Computed values

Q: What does DFT (r2SCAN) give for CrMn6Ge6 [P6/mmm]?
A: The perceptual lightness L* is 77, the a* is 0.00, the b* value is 3 and the chroma in the CIE L*a*b* colour space is 3.

Q: What does r2SCAN+rVV10 give for Ba2CaPd4Sb3 [P-4m2]?
A: The Sb 5p orbital occupancy per atom is 4.0 and the Sb 5p-band center vs. EF (occupied states) is -2.95 eV.

Task: estimate the DFT (r2SCAN) result for Y2ScRhPd2Sn3 [Amm2].
Answer: Y 4d projected DOS at the Fermi level (states/eV per Y atom) 0.52, Sc 3d projected DOS at the Fermi level (states/eV per Sc atom) 0.62, Rh 4d projected DOS at the Fermi level (states/eV per Rh atom) 0.19, Pd 4d projected DOS at the Fermi level (states/eV per Pd atom) 0.11, Sn 5s projected DOS at the Fermi level (states/eV per Sn atom) 0.012 and Sn 5p projected DOS at the Fermi level (states/eV per Sn atom) 0.24

Q: What does r2SCAN+rVV10 give for Y₂MgSe [R3̄m, no. 166]?
A: The Y 4d orbital occupancy per atom is 2.3, the Y 4d-band center vs. EF (occupied states) is -1.94 eV, the Se 4p orbital occupancy per atom is 4.5 and the Se 4p-band center vs. EF (occupied states) is -4.86 eV.